Calculated properties

gaseous SF2Br⁻, anion of: bromodifluorosulfur | ωB97M-V//ωB97X-D3(BJ) | multiplicity of the most stable spin state: 1
NiH(tmeda)Cl adsorbed on Ni(111), tmeda: tetramethylethylenediamine | rev-vdW-DF2 (remark: some starts fell apart, so it may be short-lived) | total net Bader charge summed over the adsorbate atoms: -0.10 e | work-function difference between the surface with and without the adsorbate, one adsorbate per 1.32 nm²: -1.78 eV | harmonic ν_max of the adsorbate: 3042 cm^-1
H-passivated Si(100)-2×1 surface made up of H–Si–Si–H dimers, band of the scissor of CH2 bonded to C and N (mixed with the antisymmetric deformation of CH3 bonded to C; antisymmetric deformation of CH3 bonded to N; 2 modes per cell) at the reacting site after the step Si-H* + Hf(NEtMe)4 → Si-Hf(NEtMe)3* + HNEtMe, A_cell = 1.2 nm² | GGA-PBEsol (remark: the product may have lower forms) | intensity-weighted mean harmonic frequency: 1416 cm^-1
a-HfO2 slab with 6.7 surface OH per nm², reaction [C6H6N]* + Ru(EtCp)2 → EtCp* + [C6H6N]Ru(EtCp) (Ru(EtCp)2 = bis(ethylcyclopentadienyl)ruthenium) at a full inhibitor layer of aniline (bound by aniline + OH* → C6H6N* + H2O; 4.2 per nm²), 1.19 nm² surface unit cell, gas-phase pressure of 10 Pa | transition-state theory on rev-vdW-DF2//r²SCAN+rVV10 (remark: not checked against measurements; from a constrained structure, not a true saddle; one patch of a glass that a learned potential made; the final products' energy is unknown; with estimated vibrations) | log10 of the site-normalised net rate (s⁻¹) at 150 °C, parallel reactions not considered: -63.2 | log10 of the site-normalised net rate (s⁻¹) at 250 °C, parallel reactions not considered: -51.5 | log10 of the site-normalised net rate (s⁻¹) at 350 °C, parallel reactions not considered: -43.5